DFT results

[DFT (r2SCAN)] Ca₂Ni₃Si₅(321) [Ibam], ISPIN = 1: surface energy per unit area = 1.34 J/m^2
[DFT (r2SCAN)] Mn₃FeGe₂(013) [Amm2]: surface energy per unit area = 1.16 J/m^2
[DFT (r2SCAN)] BaSrCoN₂(31-2) [C2/m]: surface energy per unit area = 0.50 J/m^2
[DFT (r2SCAN)] La₄CoNi(100) [P2₁/m], ISPIN = 1: surface energy per unit area = 0.79 J/m^2